DFT results

Task: estimate the PBE result for ScInAl2O6 [Cm] (remark: doubtful: it includes the strain energy of another functional's geometry).
Answer: InAlO$_{3}$–ScAlO$_{3}$ mixing energy (C2/m endmembers as reference) 5.517 meV atom⁻¹